Simulation summary

Formula, System, Functional, Remark, Result
amorphous Hf2Si2O5N2, "reaction Si-O + HF → Si-F + H-O of one molecule with one Si-O bond, at one 1.64 Å bond picked for a low transition state and for a low product, with the attacked Si bonded to 3 O and 1 N, and the leaving O to 1 Si and 2 Hf at angles of 90° and 138° to the bond, at the transition state", r2SCAN+rVV10, a learned potential made the glass; other bonds change too; the attacked bond doesn't fully break, separation between the Si under attack and the departing O 1.67 Å; interatomic distance from the attacked Si center to the F of the reacting molecule 2.75 Å; distance of the transferred hydrogen atom from the molecule's fluorine atom 1.07 Å; distance of the transferred hydrogen atom from the leaving oxygen atom 1.35 Å
a-SiOCN containing 11 at.% H (Si40O40N18C10H14 cell), "reaction Si-O + H2O → Si-OH + H-O of one molecule with one Si-O bond, in the pre-reaction complex at one 1.65 Å bond selected for its low-energy transition state, attacked Si coordinated to 2 O and 2 N, leaving O to 2 Si at 134° to that bond", r2SCAN+rVV10, the glass is a bond-switching model, separation between the Si under attack and the departing O 1.65 Å; interatomic distance from the attacked Si center to the O of the reacting molecule 3.65 Å; distance of the transferred hydrogen atom from the molecule's oxygen atom 0.97 Å; distance of the transferred hydrogen atom from the leaving oxygen atom 2.55 Å
Si4O5N2 (amorphous), "reaction Si-O + HF → Si-F + H-O of one molecule with one Si-O bond, after reaction at a typical 1.62 Å bond between the Si under attack (4 O neighbors) and the leaving O (2 Si neighbors, bond angle 131°)", r2SCAN+rVV10, a learned potential made the glass, separation between the Si under attack and the departing O 2.97 Å; interatomic distance from the attacked Si center to the F of the reacting molecule 1.57 Å; distance of the transferred hydrogen atom from the molecule's fluorine atom 3.25 Å; distance of the transferred hydrogen atom from the leaving oxygen atom 0.97 Å
Y2Si2O7 (amorphous), "reaction Si-O + H2O → Si-OH + H-O of one molecule with one Si-O bond, at one 1.64 Å bond picked as typical, with the attacked Si bonded to 4 O, and the leaving O to 1 Si and 2 Y at angles of 97° and 124° to the bond, in the product", r2SCAN+rVV10, a learned potential made the glass; other bonds change too, separation between the Si under attack and the departing O 3.47 Å; interatomic distance from the attacked Si center to the O of the reacting molecule 1.80 Å; distance of the transferred hydrogen atom from the molecule's oxygen atom 2.78 Å; distance of the transferred hydrogen atom from the leaving oxygen atom 1.02 Å
low-k organosilicate glass (SiCOH) with a 1:3 CH3:Si ratio (Si30C10O55H30 supercell), "reaction Si-O + NH3 → Si-NH2 + H-O of one molecule with one Si-O bond, after reaction at a typical 1.61 Å bond between the Si under attack (4 O neighbors) and the leaving O (2 Si neighbors, bond angle 132°)", r2SCAN+rVV10, the glass is a bond-switching model, separation between the Si under attack and the departing O 3.67 Å; interatomic distance from the attacked Si center to the N of the reacting molecule 1.71 Å; distance of the transferred hydrogen atom from the molecule's nitrogen atom 1.56 Å; distance of the transferred hydrogen atom from the leaving oxygen atom 1.01 Å
phosphorus-doped oxide (PSG) with 1 P per 8 Si (Si32P4O74 cell), "reaction Si-O + H2 → Si-H + H-O of one molecule with one Si-O bond, at one 1.63 Å bond picked for a low product, with the attacked Si bonded to 4 O, and the leaving O to 2 Si at an angle of 156° to the bond, with the molecule beside it, before it reacts", r2SCAN+rVV10, the glass is a bond-switching model, separation between the Si under attack and the departing O 1.63 Å; interatomic distance from the attacked Si center to the attacking H of the reacting molecule 3.16 Å; internuclear distance r between the attacking and transferred H atoms of the molecule 0.74 Å; distance of the transferred hydrogen atom from the leaving oxygen atom 2.45 Å
CH2-bridged OSG (SiCOH) with CH2 at 25% of the bridging sites (modeled as Si32C16O48H32), "reaction Si-O + H2O → Si-OH + H-O of one molecule with one Si-O bond, encounter complex before reaction at one typical 1.63 Å bond, first shell of attacked Si: 4 O, of departing O: 2 Si, angle at O 144°", r2SCAN+rVV10, the glass is a bond-switching model, separation between the Si under attack and the departing O 1.64 Å; interatomic distance from the attacked Si center to the O of the reacting molecule 3.84 Å; distance of the transferred hydrogen atom from the molecule's oxygen atom 0.97 Å; distance of the transferred hydrogen atom from the leaving oxygen atom 2.00 Å
organosilicate glass (SiCOH) with two methyl groups to three Si (modelled as Si27C18O45H54), "reaction Si-O + HF → Si-F + H-O of one molecule with one Si-O bond, at one 1.63 Å bond picked as typical, with the attacked Si bonded to 3 O and 1 C, and the leaving O to 2 Si at an angle of 145° to the bond, with the molecule beside it, before it reacts", r2SCAN+rVV10, the glass is a bond-switching model, separation between the Si under attack and the departing O 1.63 Å; interatomic distance from the attacked Si center to the F of the reacting molecule 3.78 Å; distance of the transferred hydrogen atom from the molecule's fluorine atom 0.95 Å; distance of the transferred hydrogen atom from the leaving oxygen atom 2.64 Å
"SiCO glass without hydrogen (carbon content 9 at.%, represented by Si42C10O64)", "reaction Si-O + HCl → Si-Cl + H-O of one molecule with one Si-O bond, in the pre-reaction complex at one 1.65 Å bond selected for its low-energy transition state, attacked Si coordinated to 3 O and 1 C, leaving O to 2 Si at 92° to that bond", r2SCAN+rVV10, the glass is a bond-switching model, separation between the Si under attack and the departing O 1.66 Å; interatomic distance from the attacked Si center to the Cl of the reacting molecule 4.20 Å; distance of the transferred hydrogen atom from the molecule's chlorine atom 1.31 Å; distance of the transferred hydrogen atom from the leaving oxygen atom 1.69 Å
amorphous SiO2 with one OH group to six Si (modelled as Si36O75H6), "reaction Si-O + HCl → Si-Cl + H-O of one molecule with one Si-O bond, at one 1.61 Å bond picked for a low transition state, with the attacked Si bonded to 4 O, and the leaving O to 2 Si at an angle of 140° to the bond, in the product", r2SCAN+rVV10, the glass is a bond-switching model, separation between the Si under attack and the departing O 3.30 Å; interatomic distance from the attacked Si center to the Cl of the reacting molecule 2.03 Å; distance of the transferred hydrogen atom from the molecule's chlorine atom 2.62 Å; distance of the transferred hydrogen atom from the leaving oxygen atom 0.97 Å
fluorinated silicate glass (SiOF) containing 7 at.% F (Si36F8O68 cell), "reaction Si-O + H2O → Si-OH + H-O of one molecule with one Si-O bond, encounter complex before reaction at one typical 1.63 Å bond, first shell of attacked Si: 4 O, of departing O: 2 Si, angle at O 130°", r2SCAN+rVV10, the glass is a bond-switching model, separation between the Si under attack and the departing O 1.64 Å; interatomic distance from the attacked Si center to the O of the reacting molecule 3.51 Å; distance of the transferred hydrogen atom from the molecule's oxygen atom 0.97 Å; distance of the transferred hydrogen atom from the leaving oxygen atom 1.88 Å
Zn2SiO4 (amorphous), "reaction Si-O + H2O → Si-OH + H-O of one molecule with one Si-O bond, at one 1.6 Å bond picked for a low transition state, with the attacked Si bonded to 4 O, and the leaving O to 1 Si and 1 Zn at an angle of 109° to the bond, with the molecule beside it, before it reacts", r2SCAN+rVV10, a learned potential made the glass; other bonds change too, separation between the Si under attack and the departing O 1.60 Å; interatomic distance from the attacked Si center to the O of the reacting molecule 3.40 Å; distance of the transferred hydrogen atom from the molecule's oxygen atom 1.03 Å; distance of the transferred hydrogen atom from the leaving oxygen atom 1.43 Å